First-principles data

[DFT (r2SCAN)] CGaTi₆ (space group #148): single-crystal elastic constant C15 = -18.2 GPa
[r2SCAN+rVV10] InLa₄Sb₂ (space group #122): single-crystal elastic constant C11 = 101 GPa, single-crystal elastic constant C12 = 26.0 GPa, single-crystal elastic constant C13 = 29.3 GPa, single-crystal elastic constant C33 = 103 GPa, single-crystal elastic constant C44 = 23.4 GPa, single-crystal elastic constant C66 = 21.3 GPa